DFT results

BaSrCa$_2$Ag$_2$ in C2/m, 2 + 2 superlattice by r2SCAN → mass density 4.041 g/cm^3, average nearest-neighbor distance 3.213 angstrom, a-axis lattice constant 18.25 angstrom, cell parameter along the b axis 3.950 angstrom, cell parameter along the c axis 11.87 angstrom, β angle of the conventional unit cell 90.02 degrees
Ti$_2$Si in P4/nmm by PBEsol → incompressibility 140 GPa
zirconium monogermanide in Pnma by MS-PBEl → calculated band gap E$_g$ 0.00 eV [experiment: band gap = 0 eV (metallic, no gap)]
TaTiRu2 in Pmma, 1 + 1 superlattice by revTPSS → density of electronic states g(E) within roughly 0.4 eV on either side of the Fermi level 0.714 states/eV per atom
LaAu$_2$Sn$_2$ in P4/nmm by PBEsol → atomic volume 23.9 Å3/atom
ZrSeHI, sheet by HSEsol (remark: doubtful) → electron affinity 2.42 eV
HfZrZnN in C2/m, 2 + 2 superlattice by PET-OMat-S (machine-learned potential) → VRH shear modulus G 83.70 GPa, isotropic Young's modulus in the Voigt–Reuss–Hill (VRH) scheme 208.8 GPa, Poisson's ratio from the Hill-averaged bulk and shear moduli 0.247, longitudinal acoustic velocity (polycrystalline average) 5.156 km/s, transverse wave speed c$_T$ in a polycrystalline solid 2.987 km/s, Debye temperature (elastic) 396.3 K
Ta$_3$Ti$_3$Ge$_2$ in R32, 1 + 1 superlattice by r2SCAN → ΔH$_f$ -0.31 eV per atom
PdPtSi in P4/nmm by MACE-MPA-0 (machine-learned potential) → incompressibility 181 GPa
Co2AlGaGe2 in Pmc21, 1 + 1 superlattice by PET-OMat-S (machine-learned potential) → Debye temperature (elastic) 400.5 K
Ta$_4$ReWMnCr in Pmm2, 1 + 1 superlattice by PET-OMat-S (machine-learned potential) → atomic volume 15.8 Å3/atom
VPt2Ga in P63/mmc by PBEsol → ΔH$_f$ -0.43 eV per atom